monoclinic HfO2 (space group P21/c), Al on Hf's site next to In on Hf's site | HSE06 (remark: the host may rearrange around Al_Hf–In_Hf(+1); a lower state of Al_Hf–In_Hf(+1) may be missing; the host may rearrange around Al_Hf(+1)) | Eb (Al_Hf^{+1} + In_Hf^{0} → (Al_Hf–In_Hf)^{+1}, positive means attraction) 1.65 eV
baddeleyite (ZrO2), pair made of Ge at the Zr position and Hf at the Zr position | r2SCAN | Eb (Ge_Zr^{+1} + Hf_Zr^{0} → (Ge_Zr–Hf_Zr)^{+1}, positive means attraction) 0.03 eV | Eb (Ge_Zr^{0} + Hf_Zr^{0} → (Ge_Zr–Hf_Zr)^{0}, positive means attraction) 0.01 eV | Eb (Ge_Zr^{-2} + Hf_Zr^{0} → (Ge_Zr–Hf_Zr)^{-2}, positive means attraction) 0.02 eV
ZrHfO4 (space group Pc), pair made of Ga at the Hf position and Sc at the Hf position, alloy with ordered site occupancy | r2SCAN | Eb (Ga_Hf^{-1} + Sc_Hf^{-1} → (Ga_Hf–Sc_Hf)^{-2}, positive means attraction) -0.12 eV
low quartz (SiO2), pair made of C at the Si position and S at the O position | PBE0 (remark: C_Si–S_O(-2) can rearrange into a lower defect; some electrons of C_Si–S_O(-2) may be the host's own; C_Si–S_O can rearrange into a lower defect; the host may rearrange around C_Si–S_O(-2); some electrons of C_Si(-2) may be the host's own; the host may rearrange around C_Si(-2)) | Eb (C_Si^{-2} + S_O^{0} → (C_Si–S_O)^{-2}, positive means attraction) 1.63 eV